Computed values

reaction Ru(cymene)(tmm)(g) + 9 H2(g) + 3 NH3(g) → Ru(s) + 3 HCN(g) + 11 CH4(g), cymene: p-cymene, tmm: trimethylenemethane by CCSD(T) with measured sublimation enthalpies => ΔH_rxn(298 K) -4.73 eV
reaction Rh(acac)(cod)(g) → Rh(s) + CH2CO(g) + 5 C2H2(g) + CO(g) + 7/2 H2(g), acac: acetylacetonate, cod: 1,5-cyclooctadiene by CCSD(T) with measured sublimation enthalpies => ΔH_rxn(298 K) 13.13 eV
the reaction MoH2(EtCp)2(g) + 14 H2O(g) → Mo(s) + 14 CO(g) + 24 H2(g) by CCSD(T) with measured sublimation enthalpies => ΔH_rxn(298 K) 17.37 eV